DFT results

Compound	Space group	Case	Functional	Remark	Result
α-cristobalite SiO₂(101) with a single-silanol surface concentration of 4.9 × 10¹⁴ cm⁻²	-	reaction O-SiHCl2* + NH2 → O-SiCl2* + NH3 (hydrogen abstraction by a radical; following O-H* + SiHCl3 → O-SiHCl2* + HCl; the grafted Si is bonded to one O of the surface), in-plane supercell area of 1.63 nm²	r²SCAN+rVV10	not checked against measurements	reaction energy (from the separated reactants to the separated products) -0.74 eV; reaction energy (from the separated reactants to the adsorbed products, before desorption) -0.85 eV; desorption energy of the gaseous product 0.11 eV
*CH₃O → *HCHO + *H over Ru(0001)	-	-	optB88-vdW//rev-vdW-DF2	not checked against measurements	reaction energy (each species adsorbed separately) 0.07 eV
RuAl(110) (clean surface)	-	-	PBEsol on r²SCAN+rVV10 geometries	-	work function 4.80 eV
gaseous dicobalt octacarbonyl (Co2(CO)8)	-	O atom (bonded to C; O-C 1.14 Å; one of 6 alike), molecule in vacuo	RPBE ΔSCF on r²SCAN+rVV10 geometries	-	core-level O 1s binding energy (from the vacuum level, calibrated to one measured line) 539.91 eV; core-level O 1s binding-energy shift (relative to O bonded to 2 H in gaseous H2O) 0.01 eV
MoC	P-6m2	dissolved Cu, rich limits set by the pure elements or spontaneous vacancies, ignoring other compounds	RPBE on r²SCAN geometries	the same calculation in r2SCAN missed its lab check	equilibrium activation energy of diffusion by Mo vacancies, from its most stable site (Mo-rich) 7.76 eV; equilibrium activation energy of diffusion by C vacancies, from its most stable site (Mo-rich) 4.07 eV; equilibrium activation energy of diffusion by Mo vacancies, from its most stable site (C-rich) 7.39 eV; equilibrium activation energy of diffusion by C vacancies, from its most stable site (C-rich) 5.18 eV
gas-phase dissociation In(tBu)2 → In(tBu) + tBu	-	-	ωB97M-V//ωB97X-D3(BJ)	not checked against measurements	bond dissociation energy at 0 K 0.72 eV
hydroxylated m-ZrO₂(-111) surface (4.5 bridging OH/nm²)	-	tetrakis(dimethylamido)hafnium adsorbed on a full inhibitor layer of butanal (bound by butanal + H* → C4H9O*; 3.0 per nm²), A = 1.33 nm² per cell	transition-state theory on rev-vdW-DF2//r²SCAN+rVV10	not checked against measurements; with estimated vibrations	log10 of the rate constant of molecular desorption in s⁻¹ (150 °C) 12.5
amorphous Ta2O5 with 4.7 OH per nm²	-	MoO2Br2 adsorbed, 1.27 nm² cell	transition-state theory on rev-vdW-DF2//r²SCAN+rVV10	not checked against measurements; includes a surface proton's move; one patch of a glass that a learned potential made; the slab has a lower form	Arrhenius activation energy of molecular desorption (250 °C) 1.25 eV; log10 of the rate constant of molecular desorption in s⁻¹ (150 °C) 3.6; log10 of the rate constant of molecular desorption in s⁻¹ (250 °C) 6.5; log10 of the rate constant of molecular desorption in s⁻¹ (350 °C) 8.4; log10 of the rate constant of molecular desorption in s⁻¹ (450 °C) 9.8
reaction Al(iPr-amd)(CH3)2* → Al(CH3)2* + iPr-amd* on Cu(111)	-	iPr-amd: N,N'-diisopropylacetamidinate	harmonic transition-state theory on RPBE//rev-vdW-DF2	-	log10 of the backward rate constant in s⁻¹ (300 °C, per site at unit coverages) 6.2; log10 of the reaction probability per collision from the gas (300 °C) -27.9
GeH₄ on the hydroxylated (111) surface of cubic bixbyite Y₂O₃, 3.1 bridging OH nm⁻²	-	not dissociated, surface concentration 0.52E14 cm-2	RPBE-D3//r²SCAN+rVV10	not checked against measurements	adsorption energy (negative if bound) -0.38 eV
interstitial H atom in the vicinity of the a-Al₂O₃/a-InGaZn₄O₇ interface	-	a-Al₂O₃, 1.1 Å from interface 1, 1 O (q = +1) or 1 Ga + 1 Zn (q = -1) neighbors, EF at a-InGaZn₄O₇ VBM, chemical potential from the H₂ molecule	HISS	one site in one model; not checked against measurements	formation energy (charge +1) -3.70 eV
bare Ge(100) p(2×2) surface with tilted dimers	-	C atom (in C9H24HfN3; bonded to 3 H and N; one of 3 alike) of the adsorbed product of the step Hf(NEtMe)4 → Hf(NEtMe)3* + NEtMe*, θ = 0.78 nm⁻²	HSE06 ΔSCF on r²SCAN+rVV10 geometries	not checked against measurements; the product may have lower forms	core-level C 1s binding-energy shift (relative to C bonded to 3 H and N in gaseous Hf(NEtMe)4) -0.22 eV
Cl substituting for Al at the metastable form of the coincidence interface of Al-terminated θ-CuAl2(001) with Ta-terminated WC-type TaN(0001)	-	most energetically favourable site, 1 impurity atom per 1.08 nm², cell matching 3:15, misorientation 15°, strain on TaN 0.1%/-3.7%	r2SCAN	an idealized interface, with no sites tried inside the TaN; the clean interface may be only metastable	shortest Cl-Ta distance from the solute 2.43 Å; shortest Cl-Al distance from the solute 2.94 Å; shortest Cl-N distance from the solute 3.24 Å; Bader charge of the Cl solute -0.85 e; Voronoi volume of the Cl solute 18.9 Å³
bare a-InGaZnO₄ surface	-	surface Zn atom (bonded to 3 O, and to C of the adsorbate; 0.9 Å below the adsorbate-free surface's top heavy atom) beside intact adsorbed GaEt3, θ = 0.86 nm⁻²	r²SCAN ΔSCF on r²SCAN+rVV10 geometries	its lab check passed, but had no case like this; one small patch, and a learned potential made the glass; partly dissociated, with a bond stretched by over 18%; its calibration, in a metal, may not carry over; at best metastable, as a reacted form is lower	core-level Zn 2p3/2 binding energy (from the vacuum level of the adsorbate-free surface, calibrated to one measured line) 1027.65 eV
NaCl-type Zn₀.₆₇Mg₀.₃₃O with sodium substituting for 4.17% of the cations and charge-balancing vacancies at 2.08% of the oxygen positions	-	0 GPa, Zn₃₀Mg₁₆Na₂O₄₇ quasirandom supercell, single configuration	r²SCAN+rVV10	-	volume per cation site 19.11 Å³
H-containing amorphous SiBCN (8 at.% H, simulated as Si₂₈B₂₄N₅₄C₈H₁₀)	-	reaction B-C + H2O → B-OH + H-C of one molecule with one B-C bond, one reaction site chosen for its low-lying saddle point, scissile bond 1.59 Å, target B with a first shell of 2 N and 1 C, leaving C with 3 B and 1 Si at 99°, 116° and 126° to the scissile bond	r²SCAN+rVV10	this method missed its lab check on reaction energies; the glass is a bond-switching model; this glass's gap and easiest reactions may be those of defects	free energy of reaction (each gas at 1 bar, 25 °C) -1.23 eV; free energy of reaction (each gas at 1 bar, 400 °C) -0.58 eV; free energy of reaction (each gas at 1 bar, 900 °C) 0.27 eV
Rh(111) with 4.0 Br per nm² on its terrace	-	etch step *RhBr2 + *Br → RhBr3(g) (the Rh is an adatom, and takes Br from the terrace), 0.99 nm² cell	r²SCAN+rVV10	not checked against measurements; r2SCAN+rVV10's magnetism here may be an artefact	reaction energy (to the adsorbed product in its lowest form found) -0.14 eV
amorphous Si3N4 with 4.3 NH2 and 4.3 NH per nm²	-	reaction N-H* + HfCl4 → N-HfCl3* + HCl at a full inhibitor layer of CF3COOH (bound by CF3COOH + NH2* → C2O2F3* + NH3; 3.4 per nm²), 1.16 nm² cell	optB88-vdW//r²SCAN+rVV10	not checked against measurements; from a constrained structure, not a true saddle; its edge-sharing tetrahedra may be unusually reactive; one patch of a glass that a learned potential made; the slab has a lower form	transition-state energy (relative to the separated reactants) 0.35 eV; activation barrier (from the adsorbed state) 1.35 eV; shift of the transition-state energy by the inhibitor (inhibited less uninhibited surface, each at its best site) 1.57 eV
wurtzite zinc monoxide	P6₃mc	Mn substitutional on Zn, charge +1, spin 2, about Cs symmetry, nucleus: O with 1 Mn at 1.94 Å and 3 Zn at 2.00 to 2.02 Å, 1.94 Å from the atom with the most spin	PBEsol on HSE06 geometries	-	isotropic ¹⁷O hyperfine coupling a -9.90 MHz; axial ¹⁷O hyperfine coupling b (A∥ = a + 2b) 1.91 MHz; quadrupole coupling eQVzz/h of ¹⁷O -1.22 MHz; net spin on the atom (in its Voronoi cell) 0.094 electrons
gas-phase reaction Ir(hfac)(CO)2 + H2 → IrH(CO)2 + Hhfac	-	hfac: hexafluoroacetylacetonato	PBE0-D3(BJ)	not checked against measurements	reaction enthalpy at 298 K 178.6 kJ/mol; reaction entropy at 298 K and 1 bar 93 J/(mol K)
bare α-Al2O3(0001)	-	C atom (bonded to 3 H and C; one of 4 alike) of intact adsorbed SiH3(NiPr2), coverage 0.73 per nm²	HSE06 ΔSCF on r²SCAN+rVV10 geometries	its lab check passed, but had no case like this; at best metastable, as a reacted form is lower	core-level C 1s binding energy (from the vacuum level of the adsorbate-free surface, calibrated to one measured line) 289.83 eV
the gas-phase ion-pair formation e⁻ + GeH2(py) → GeH(py)⁺ + H⁻ + e⁻	-	py: pyridine	PBE0-D3(BJ)//ωB97X-D3(BJ)	not checked against measurements	thermochemical threshold energy at 0 K 8.07 eV
entrance-channel complex of the gas-phase HfCl₄ + Si(OCH₃)(OSiH₃)₃ → Hf(OSi(OSiH₃)₃)Cl₃ + CH₃Cl reaction	-	singlet; second reactant: a molecular model of a methoxy group; surface modeled: silica	ωB97X-D3(BJ)	-	C-Cl distance (bond that the reaction forms) 3.43 Å; C-Cl Mayer bond order (bond that the reaction forms) 0.00
Al2O3 on Si(001)	-	O atom (bonded to 3 Al at 1.75 to 1.85 Å; 7.1 Å into the amorphous Al2O3 from the interface) in a stack	HSE06 ΔSCF	atoms' shifts narrowly missed their lab check; one small model of the interface	core-level O 1s binding-energy shift (relative to the mean line inside the amorphous Al2O3) 0.43 eV
the aqueous cleavage of the In-O bond of In(OH)2(H2O)-OIn(OH)2(H2O) (a cluster model of In2O3) by HO2⁻ (keeping its O-O bond)	-	3 further explicit waters, etchant at 1 mol/L, a path on which the metal first binds the new group	ωB97M-V/C-PCM//B3LYP-D4	this method missed its lab check; the change with temperature is unreliable; the metal has fewer neighbors than in many solids, so may react far more easily than its film; the metal may hold too few waters; ωB97M-V's barriers on metals are below measured ones; forms with a further bridge, which can be much lower, were left out	log10 of the Eyring rate per bond in s⁻¹ (80 °C, 1 mol/L of etchant) 5.9
clean Mo(110)	-	reaction Mo(NtBu)2(NMe2)2 → Mo(NtBu)(NMe2)2* + NtBu* (Mo(NtBu)2(NMe2)2 = bis(tert-butylimido)bis(dimethylamido)molybdenum) at a full inhibitor layer of acetic acid (bound by AcOH → C2H3O* + O* + ½ H2; 3.9 per nm²), less one molecule per cell,, 1.54 nm² supercell, gas pressure 10 Pa	transition-state theory on optB88-vdW//r²SCAN+rVV10	not checked against measurements; from a constrained structure, not a true saddle; the inhibitors move aside, over an unknown barrier; with estimated vibrations	log10 of the net rate per site in s⁻¹, ignoring competing reactions (150 °C) -11.6; log10 of the net rate per site in s⁻¹, ignoring competing reactions (250 °C) -10.2; log10 of the net rate per site in s⁻¹, ignoring competing reactions (350 °C) -9.6
amorphous In-Ga-Zn oxide (In:Ga:Zn = 1:3:2)	-	Ga atom (neighbours O at 1.80, 1.84, 1.86 and 1.87 Å; nearest metal Zn at 2.92 Å; 2.35 Å from the defect) at interstitial H (charge +1; as a hydroxyl; nearest metals Ga at 2.3 Å, Zn at 2.7 Å, In at 2.7 Å, Ga at 2.9 Å and In at 2.9 Å)	r²SCAN ΔSCF	not checked against measurements; a learned potential made the glass; without the cell's charged background, about 0.2 eV higher per unit of positive charge	core-level Ga 2p binding-energy shift (relative to its element's mean in the defect-free film) 0.40 eV
α-AlF3(11-20)	-	ligand transfer F* + TiCl4 → Cl* + TiFCl3, which hands Cl to a top Al atom (originally bonded to 5 F), 1.39 nm² cell	transition-state theory on HSE06-D3(BJ)//r²SCAN+rVV10	r2SCAN+rVV10 missed its lab check on barriers; a higher saddle may lie on the way; a ligand has nearly transferred in the adsorbed state; a lower path may exist; the products lie above the transition state	log10 of the rate constant of crossing the barrier in s⁻¹ (from the adsorbed state, 150 °C) 6.1; log10 of the rate constant of crossing the barrier in s⁻¹ (from the adsorbed state, 250 °C) 7.2; log10 of the rate constant of crossing the barrier in s⁻¹ (from the adsorbed state, 350 °C) 7.9
Cs/1H-WS₂ monolayer with one upper-face S monovacancy (one Cs atom, no substrate)	-	-	r²SCAN+rVV10	this method missed its lab check	binding energy (at its deepest site, against the free atom, positive if bound) 2.92 eV; energy relative to the free atom (at the transition state for passing through) 10.55 eV; energy relative to bulk Cs (at its deepest site) -2.14 eV; energy relative to bulk Cs (at the transition state for passing through) 11.33 eV; energy relative to an adatom on the pristine sheet (at its deepest site) -1.23 eV; energy relative to an adatom on the pristine sheet (at the transition state for passing through) 12.25 eV
the gas-phase oxidative addition RhCl(CO) + SiH2Cl2 → Rh(SiH2Cl)Cl2(CO)	-	-	ωB97X-D3(BJ)	-	transition-state entropy at 298 K and 1 bar (relative to the separated reactants, singlet path, step 1 of 2) -168.7 J/(mol K); zero-point contribution to the transition-state enthalpy (relative to the separated reactants, singlet path, step 1 of 2) 4.2 kJ/mol
O vacancy holding two H in amorphous Ga-Zn oxide (Ga:Zn = 2:1)	-	no. of sampled sites that can trap electrons: 8, Fermi level position: CBM	DD-PBE0	a learned potential made the glass; not checked against measurements	share of sites whose stable charge is 0 100 %
polar o-phase (Pca21) Hf₀.₅Zr₀.₅O₂(001) with RuAl(110) top and bottom contacts shorted together	-	8 cation layers thick, ordered alloy, CsCl-type RuAl strained to match the film, abrupt interfaces, single domain, polarization relative to cubic fluorite	r²SCAN+rVV10	not checked against measurements	lower principal strain of the electrode to fit the film (positive if tensile) 1.6 %; higher principal strain of the electrode to fit the film (positive if tensile) 3.4 %